Sc1.3In0.7Ge2O7 in C2/m, random alloy by r²SCAN (remark: The cell didn't keep the structure that is given, since the atoms of one kind of site moved 0.09 Å together, so its values are those of a distorted form) → volume 12.6 Å3/atom